First-principles data

Fe2Co3Pt3 (P-4m2) (-0.8% (001) biaxial strain) was studied in AM05, where its mean atomic volume equals 12 Å³/atom. Within LDA (VWN), Mo6PbS8 Chevrel phase (remark: doubtful: the average over energy may be far from the value at the Fermi level itself, and can even change the other way) is found to have a DOS near EF (about ±0.4 eV) of 0.497 states/eV per atom.